Computed values

formula & space group & case & functional & remark & result \\
\hline
CdGeP2 chalcopyrite & - & Ti_Cd defect, 1 of 8 replaced & r²SCAN+rVV10 & - & total spin magnetic moment of the cell 2 μB; largest local spin magnetic moment μ_spin 1.239 μB \\
Ag5Cl5Hg4P8 & C2/m & V_Ag⁰ defect (3-fold site), supercell of 44 atoms & LDA & doubtful & total spin magnetic moment of the cell 0.005 μB; largest local spin magnetic moment μ_spin 0.001 μB \\
Sr2FeTaO6 & Fm-3m & neutral O vacancy, 30-atom cell & r²SCAN+rVV10 & not the ground state & total spin magnetic moment of the cell 13 μB \\
Br6GeSbTl & P312 & Cu_i⁰ defect, supercell of 27 atoms & LDA & doubtful & total spin magnetic moment of the cell 0.099 μB; largest local spin magnetic moment μ_spin 0.016 μB \\
cubic Fe3O4 & - & P_O defect, x_P = 12.5% & HSE12 & - & total spin magnetic moment of the cell 17 μB; largest local spin magnetic moment μ_spin 4.163 μB \\
O7Ta2Th & P-1 & V_O⁰ defect (site 4 of 7), supercell of 40 atoms & BEEF-vdW & doubtful: the moment doesn't fit the electron count, so bands are partly filled on this k-mesh & total spin magnetic moment of the cell 0.667 μB; largest local spin magnetic moment μ_spin 0.125 μB \\
Cd4SeTe6Zn3 & R3m & Bi_Te defect (site 3 of 6), 1 of 18 replaced & PBEsol & doubtful: the moment doesn't fit the electron count, so bands are partly filled on this k-mesh & total spin magnetic moment of the cell 0.556 μB; largest local spin magnetic moment μ_spin 0.097 μB \\
S6SnTiZr & P3m1 & Sn_i⁰ defect, supercell of 36 atoms & r²SCAN+D3(BJ) & doubtful: the moment doesn't fit the electron count, so bands are partly filled on this k-mesh & total spin magnetic moment of the cell 0.666 μB; largest local spin magnetic moment μ_spin 0.070 μB \\
Ba2O6PrSb & R-3 & V_Pr⁰ defect, supercell of 40 atoms & PBEsol+U & - & total spin magnetic moment of the cell 3 μB; largest local spin magnetic moment μ_spin 1.078 μB \\
H2MnPCO6 & C2/m & Cd_Mn defect, 1 of 4 replaced & r²SCAN+rVV10 & - & total spin magnetic moment of the cell 15 μB; largest local spin magnetic moment μ_spin 4.444 μB \\
PdNiF6 & R-3 & Co substituting for Ni, 1 in 4 & SCAN+rVV10 & - & total spin magnetic moment of the cell 9 μB; largest local spin magnetic moment μ_spin 2.741 μB \\
Mg2SiO4 & Fd-3m & Bi substituting for Mg, 6.25% Bi & PBEsol+D3(BJ) & - & total spin magnetic moment of the cell 1 μB; largest local spin magnetic moment μ_spin 0.315 μB \\
YAlO3 & Pnma & Pb substituting for Y, 1 in 8 & HLE17 & - & total spin magnetic moment of the cell 1.002 μB; largest local spin magnetic moment μ_spin 0.250 μB \\
rhombohedral BiFeO3 & R3c & In substituting for Fe, 1 in 8 & LDA & - & total spin magnetic moment of the cell 5 μB; largest local spin magnetic moment μ_spin 3.631 μB \\
AlCrF6 & R-3 & Cd_Al defect, 1 of 4 replaced & r2SCAN & - & total spin magnetic moment of the cell 11 μB; largest local spin magnetic moment μ_spin 2.541 μB \\
Heusler AlCo2Ti & - & Ta_Co defect, x_Ta = 12.5% & PBEsol & doubtful & total spin magnetic moment of the cell 2.792 μB \\
tetragonal ClOY & - & V_Cl⁰ defect, supercell of 24 atoms & r2SCAN & - & total spin magnetic moment of the cell 1 μB; largest local spin magnetic moment μ_spin 0.066 μB \\
KNaRu2O6 & C2/c & Li substituting for Na, 25% Li & r2SCAN & not the ground state & total spin magnetic moment of the cell 8 μB; largest local spin magnetic moment μ_spin 0.482 μB \\
LiLuSTe & P3m1 & Cl substituting for Te, 1 in 9 & HSE06 & doubtful & total spin magnetic moment of the cell 1 μB \\
F5GaTi & C2/c & Ga_Ti⁰ defect, supercell of 28 atoms & PBEsol & - & total spin magnetic moment of the cell 1 μB; largest local spin magnetic moment μ_spin 0.214 μB \\
S4SnTi & P-3m1 & Al_Ti defect, x_Al = 12.5% & rVV10 & doubtful: the moment doesn't fit the electron count, so bands are partly filled on this k-mesh & total spin magnetic moment of the cell 0.556 μB; largest local spin magnetic moment μ_spin 0.048 μB \\
Co5Fe4Ni7 & P2/m & Cr_Fe defect (site 4 of 4), 1 of 8 replaced & r2SCAN & doubtful & total spin magnetic moment of the cell 50.13 μB \\
ordered In0.25Ga0.25Al0.5N & I-4 & Hg_Al defect (site 1 of 2), 1 of 8 replaced & r2SCAN & - & total spin magnetic moment of the cell 0.998 μB; largest local spin magnetic moment μ_spin 0.161 μB \\
CN4Si2 & Pc & Te_N defect (3-fold site), 1 of 16 replaced & AM05 & - & total spin magnetic moment of the cell 1 μB; largest local spin magnetic moment μ_spin 0.227 μB \\
delafossite CuInO2 & - & W_Cu defect, 1 of 7 replaced & r2SCAN & doubtful: the moment doesn't fit the electron count, so bands are partly filled on this k-mesh & total spin magnetic moment of the cell 1.104 μB; largest local spin magnetic moment μ_spin 0.367 μB \\
As2Sr3 & P-3m1 & Ge_As defect, 1 of 12 replaced & PBEsol & doubtful: the moment doesn't fit the electron count, so bands are partly filled on this k-mesh & total spin magnetic moment of the cell 0.889 μB; largest local spin magnetic moment μ_spin 0.177 μB \\
CoCs2F6Na & R-3m & Ca_Na defect, 1 of 4 replaced & r²SCAN+rVV10 & doubtful: the cell isn't fully relaxed & total spin magnetic moment of the cell 15 μB; largest local spin magnetic moment μ_spin 3.185 μB \\
Cs7F15Fe4 & P21/c & Al_Fe defect (site 1 of 2), 1 of 8 replaced & r2SCAN & - & total spin magnetic moment of the cell 27 μB; largest local spin magnetic moment μ_spin 3.521 μB \\
Hf2S6Ti & - & V_S⁰ defect in a sheet, supercell of 36 atoms & PBEsol & doubtful: the moment doesn't fit the electron count, so bands are partly filled on this k-mesh & total spin magnetic moment of the cell 0.520 μB; largest local spin magnetic moment μ_spin 0.100 μB \\
RbBeCl3 & C2/m & Ba substituting for Rb, 1 in 6 & r2SCAN & - & total spin magnetic moment of the cell 1 μB; largest local spin magnetic moment μ_spin 0.287 μB \\
ordered Mg0.5Hg0.5S & R-3m & Sb_S defect, 1 of 14 replaced & DD-PBE0 & - & total spin magnetic moment of the cell 1 μB; largest local spin magnetic moment μ_spin 0.456 μB \\
Cu2ZnSnS4 & I-4 & Rh substituting for Sn, 1 in 4 & TM & doubtful & total spin magnetic moment of the cell 1 μB; largest local spin magnetic moment μ_spin 0.549 μB \\